## AlCl₃ (aluminum chloride) (R3̄, rhombohedral)
r²SCAN+D3(BJ) results
frequency of the lowest Γ-point optical mode (negative values denote imaginary frequencies): 120.9 cm⁻¹

## ordered Hg₀.₄Zn₀.₆Se₀.₈Te₀.₂ (R3m, rhombohedral), +0.5% biaxial strain in the (0001) plane
DFT (PBEsol) results
frequency of the lowest Γ-point optical mode (negative values denote imaginary frequencies): 19.34 cm⁻¹

## Ba₂ClCuO₂ (R3̄m, rhombohedral)
DFT (PBEsol) results
frequency of the lowest Γ-point optical mode (negative values denote imaginary frequencies): 45.63 cm⁻¹
isotropic average of the lattice thermal conductivity tensor at room temperature: 3.217 W/(m K)
lattice contribution to the thermal conductivity normal to the c axis at room temperature: 3.523 W/(m K)
lattice thermal conductivity parallel to c (300 K): 2.607 W/(m K)
κ_l,avg (300 K, no isotope scattering): 3.236 W/(m K)

## CaS₂TeZn₂ (P3m1, trigonal)
DFT (PBEsol) results
frequency of the lowest Γ-point optical mode (negative values denote imaginary frequencies): 37.69 cm⁻¹

## hexagonal Al₄C₄Si
r2SCAN meta-GGA results
frequency of the lowest Γ-point optical mode (negative values denote imaginary frequencies): 84.77 cm⁻¹
average high-frequency dielectric constant: 7.131
zero-frequency electronic refractive index (directional average): 2.670
double refraction (n_e − n_o): 0.176

## ordered GaTe₀.₅Se₀.₅ (P6̄m2, hexagonal)
HSE06+D3 results
frequency of the lowest Γ-point optical mode (negative values denote imaginary frequencies): 13.37 cm⁻¹

## Ba₃La (I4/mmm, tetragonal)
MACE-MPA-0 (machine-learned potential) results
frequency of the lowest Γ-point optical mode (negative values denote imaginary frequencies): 16.63 cm⁻¹

## cadmoselite (cadmium selenide)
r2SCAN meta-GGA results
frequency of the lowest Γ-point optical mode (negative values denote imaginary frequencies): 33.96 cm⁻¹

## InGa2P2As (Imm2)
DFT (PBEsol) results
frequency of the lowest Γ-point optical mode (negative values denote imaginary frequencies): 64.07 cm⁻¹
isotropic average of the lattice thermal conductivity tensor at room temperature: 24.06 W/(m K)
κ_l,avg (300 K, no isotope scattering): 24.38 W/(m K)

## Cd3ZnSTe3 (R3m), -3% biaxial strain in the (11-20) plane
Stillinger-Weber (force field) results
frequency of the lowest Γ-point optical mode (negative values denote imaginary frequencies): 40.05 cm⁻¹

## Al₂BLaPt₂ (P4/mmm, tetragonal)
DFT (PBEsol) results
frequency of the lowest Γ-point optical mode (negative values denote imaginary frequencies): -105.1 cm⁻¹

## Sr2CaO3 (P-3m1), +0.5% biaxial strain in the (0001) plane
PET-OMat-S (machine-learned potential) results
frequency of the lowest Γ-point optical mode (negative values denote imaginary frequencies): 92.71 cm⁻¹
isotropic average of the lattice thermal conductivity tensor at room temperature: 5.598 W/(m K)
lattice contribution to the thermal conductivity normal to the c axis at room temperature: 5.482 W/(m K)
lattice thermal conductivity parallel to c (300 K): 5.827 W/(m K)
κ_l,avg (300 K, no isotope scattering): 5.613 W/(m K)

## C₂Nb₄PS (P6̄m2, hexagonal)
DFT (PBEsol) results
frequency of the lowest Γ-point optical mode (negative values denote imaginary frequencies): 106.6 cm⁻¹
phonon contribution to the basal-plane electrical resistivity at room temperature: 27.14 μΩ-cm
phonon-limited resistivity along the c axis at room temperature: 48.22 μΩ-cm
electron-phonon coupling constant λ: 0.739
electron mean free path at room temperature: 4.313 nm

## NbRhCu (I4mm)
PET-OMat-S (machine-learned potential) results
frequency of the lowest Γ-point optical mode (negative values denote imaginary frequencies): 154.2 cm⁻¹

## InW₃ (Pm3̄n, cubic)
MACE-MPA-0 (machine-learned potential) results
frequency of the lowest Γ-point optical mode (negative values denote imaginary frequencies): 65.58 cm⁻¹

## IrPt₂Ti (P4/mmm, tetragonal)
DFT (PBEsol) results
frequency of the lowest Γ-point optical mode (negative values denote imaginary frequencies): 119.8 cm⁻¹
phonon contribution to the basal-plane electrical resistivity at room temperature: 19.74 μΩ-cm
phonon-limited resistivity along the c axis at room temperature: 14.37 μΩ-cm
electron-phonon coupling constant λ: 0.323
electron mean free path at room temperature: 7.459 nm

## InLiO₄Zn₂ (I4̄2m, tetragonal)
HSE06 hybrid DFT results
frequency of the lowest Γ-point optical mode (negative values denote imaginary frequencies): 132.3 cm⁻¹

## Pt₂Ti (Cmcm, orthorhombic)
r2SCAN meta-GGA results
frequency of the lowest Γ-point optical mode (negative values denote imaginary frequencies): 33.50 cm⁻¹

## MgSe₂Sn₄Te₃ (R3m, rhombohedral)
MACE-MPA-0 (machine-learned potential) results
frequency of the lowest Γ-point optical mode (negative values denote imaginary frequencies): 31.52 cm⁻¹

## K₂Li₂SnTe₄ (Fmm2, orthorhombic), +2.4% biaxial strain in the (001) plane
DFT (PBEsol) results
frequency of the lowest Γ-point optical mode (negative values denote imaginary frequencies): 41.70 cm⁻¹

## Nb4Mo3Pt (Pmmm)
HSE06 hybrid DFT results
frequency of the lowest Γ-point optical mode (negative values denote imaginary frequencies): 98.51 cm⁻¹

## ordered Mo₂Si₀.₂₅Ge₀.₇₅ (P422, tetragonal)
MACE-MPA-0 (machine-learned potential) results
frequency of the lowest Γ-point optical mode (negative values denote imaginary frequencies): 59.84 cm⁻¹

## AlAs₂In₅P₄ (P3m1, trigonal), +0.8% biaxial strain in the (0001) plane
r2SCAN meta-GGA results
frequency of the lowest Γ-point optical mode (negative values denote imaginary frequencies): 33.43 cm⁻¹

## Au₂CdGeS₃Se (Cm, monoclinic)
HSE06 hybrid DFT results
frequency of the lowest Γ-point optical mode (negative values denote imaginary frequencies): 11.23 cm⁻¹

## Ni₂PdPtV₂ (Pmm2, orthorhombic), -1.5% biaxial strain in the (100) plane
r2SCAN meta-GGA results
frequency of the lowest Γ-point optical mode (negative values denote imaginary frequencies): 78.75 cm⁻¹

## TaFePtPd (I-4m2), +2% biaxial strain in the (001) plane
PET-OMat-S (machine-learned potential) results
frequency of the lowest Γ-point optical mode (negative values denote imaginary frequencies): 117.9 cm⁻¹

## Nb₂O₁₂Sc₅ (C2/m, monoclinic)
DFT (PBEsol) results
frequency of the lowest Γ-point optical mode (negative values denote imaginary frequencies): 95.16 cm⁻¹

## YSc2GaN4 (Cmmm), -2.4% biaxial strain in the (001) plane, other dimensions held
PET-OMat-S (machine-learned potential) results
frequency of the lowest Γ-point optical mode (negative values denote imaginary frequencies): 95.88 cm⁻¹

## BeHg₃Te₄ (I4̄2m, tetragonal)
PET-OMAD-S (machine-learned potential) results
frequency of the lowest Γ-point optical mode (negative values denote imaginary frequencies): 21.14 cm⁻¹

## Ni₃PbSn₂ (R32, rhombohedral)
PET-OMat-S (machine-learned potential) results
frequency of the lowest Γ-point optical mode (negative values denote imaginary frequencies): 69.25 cm⁻¹

## D019 Fe₃Sn (P6₃/mmc, hexagonal), +1.2% biaxial strain in the (0001) plane
MACE-MPA-0 (machine-learned potential) results
frequency of the lowest Γ-point optical mode (negative values denote imaginary frequencies): 67.76 cm⁻¹

## In₂Te₂Zn₃ (R3̄m, rhombohedral)
SevenNet-0 (machine-learned potential) results
remark: doubtful: it relaxed to a cell whose proportions differ from the given one's by over 8%
frequency of the lowest Γ-point optical mode (negative values denote imaginary frequencies): -68.58 cm⁻¹